Computed values

DFT (r2SCAN) run on Ga4YCa(10-12) slab (space group P6/mmm, #191) finished: surface energy γ = 1.00 J m⁻²